First-principles data

At the PBE0-D3(BJ) level, gaseous HfCl4(PMe3) shows an electric dipole moment of 6.54 D, an orbital energy of the HOMO of -7.64 eV, a calculated energy difference between the LUMO and the HOMO of 5.93 eV, a zero-point vibrational correction of 313.1 kJ mol⁻¹, a standard molar entropy S°_m(298 K) of 526 J/(mol K) and a harmonic wavenumber of the strongest infrared band of 363 cm⁻¹.

According to rev-vdW-DF2, gaseous Zn(C8H11N2)(Et) (C8H11N2 has SMILES CC(C)N=Cc1ccc[n-]1) (from the crystal with space group P21/c, 4 formula units per primitive cell) has a dipole moment μ of 2.38 D, a mean bond length ⟨d(Zn–N)⟩ of 2.030 angstrom and a mean bond length ⟨d(Zn–C)⟩ of 1.954 angstrom.

At the ωB97X-D3(BJ) level, gaseous NbCp(CO)3 shows a dipole moment μ of 3.95 D.

According to scalar-relativistic r²SCAN, an isolated Ga⁰–Pt⁰ atom pair (lowest state found, positive when the dipole vector (− to +) points toward Pt) has an electric dipole moment at an internuclear distance of 0.35 Å of -1.08 D, an electric dipole moment at an internuclear distance of 0.4 Å of -1.80 D, an electric dipole moment at an internuclear distance of 0.45 Å of -2.95 D, an electric dipole moment at an internuclear distance of 0.5 Å of -2.95 D, an electric dipole moment at an internuclear distance of 0.6 Å of -2.43 D and an electric dipole moment at an internuclear distance of 0.7 Å of -1.75 D.

According to PBE0-D3(BJ), gaseous Zn(acac)2(NH2Me) (acac: acetylacetonato) has an electric dipole moment of 2.46 D, an orbital energy of the HOMO of -6.17 eV, a calculated energy difference between the LUMO and the HOMO of 5.42 eV, a zero-point vibrational correction of 767.4 kJ mol⁻¹, a standard molar entropy S°_m(298 K) of 660 J/(mol K) and a harmonic wavenumber of the strongest infrared band of 1658 cm⁻¹.

At the PBE0-D3(BJ) level, gaseous Rh(thd)3 (thd: 2,2,6,6-tetramethyl-3,5-heptanedionato) shows an electric dipole moment of 0.04 D, an orbital energy of the HOMO of -6.07 eV, a calculated energy difference between the LUMO and the HOMO of 5.12 eV, a zero-point vibrational correction of 2234.4 kJ mol⁻¹, a standard molar entropy S°_m(298 K) of 1070 J/(mol K) and a harmonic wavenumber of the strongest infrared band of 1629 cm⁻¹.

According to PBE0-D3(BJ), gaseous ScCl2(OtBu) has an electric dipole moment of 3.78 D, an orbital energy of the HOMO of -8.42 eV, a calculated energy difference between the LUMO and the HOMO of 6.01 eV, a zero-point vibrational correction of 335.9 kJ mol⁻¹, a standard molar entropy S°_m(298 K) of 464 J/(mol K) and a harmonic wavenumber of the strongest infrared band of 1083 cm⁻¹.

According to rev-vdW-DF2, gaseous W(C5H5)(CF3)(CO)3 (CF3 has SMILES F[C-](F)F) (from the crystal with space group P1, 1 formula unit per primitive cell, hypothetical packing copied from the Mo analogue) has a dipole moment μ of 6.20 D, a smallest harmonic vibrational wavenumber ν̃_min of 36 cm⁻¹ and a mean bond length ⟨d(W–C)⟩ of 2.223 angstrom.

At the scalar-relativistic r²SCAN level, an isolated B⁰–C⁰ atom pair (lowest state found, positive when the dipole vector (− to +) points toward C) shows an electric dipole moment at an internuclear distance of 0.05 Å of 0.10 D, an electric dipole moment at an internuclear distance of 0.07 Å of 0.26 D, an electric dipole moment at an internuclear distance of 0.1 Å of 0.89 D, an electric dipole moment at an internuclear distance of 0.125 Å of 2.56 D, an electric dipole moment at an internuclear distance of 0.15 Å of 5.80 D and an electric dipole moment at an internuclear distance of 0.2 Å of 1.72 D.

According to scalar-relativistic r²SCAN, an isolated pair of neutral Ba and Hg atoms (lowest electronic state found, positive if the Hg end is positive) has an electric dipole moment at an internuclear distance of 2.6 Å of -1.65 D, an electric dipole moment at an internuclear distance of 2.8 Å of -1.80 D, an electric dipole moment at an internuclear distance of 3 Å of -1.99 D, an electric dipole moment at an internuclear distance of 3.25 Å of 0.30 D and an electric dipole moment at an internuclear distance of 3.5 Å of 0.04 D.

According to ωB97M-V without VV10//ωB97X-D3(BJ), gaseous Sn(CH2Ph)Cl3 (name: (benzyl)trichlorotin) has a μ of 3.39 D.

According to rev-vdW-DF2, gaseous ZnCl2 (from the crystal with space group P21/c, 12 formula units per primitive cell) has a dipole moment μ of 0.00 D and a smallest harmonic vibrational wavenumber ν̃_min of 107 cm⁻¹.